formula	space group	case	functional	average volume per atom [Å³ per atom]
Ag2ZnGa	I-4m2	-	SOGGA11	17
Zr3InN	Pm-3m	-	r2SCAN+rVV10	18
Sn₃Pb₂Si₃	Amm2	pressure: 3 GPa	DFT (LDA)	28
NaAgLiSb	P6₃mc	biaxially strained by -0.5% in the (0001) plane	DFT (r2SCAN)	22
Sc₄As₃S	Cmmm	-	MACE-MPA-0 (machine-learned potential)	20
Cd₅SeTe₄	I4̄m2	-	PET-OMat-S (machine-learned potential)	35
AgPt₇Ge₂	Cm	-	optB88-vdW	17
Mg2NiN2	Fmmm	-	hybrid DFT (HSE06)	11
In₂Ga₂AsP₃	R3m	-	WC	24
ZrTiAu	I4mm	-	DFT (LDA)	18
W4Pd	Fmmm	-	DFT (PBEsol)	15
KNa₂AsS₄	I4̄2m	-	PET-MAD-S 1.6 (machine-learned potential)	26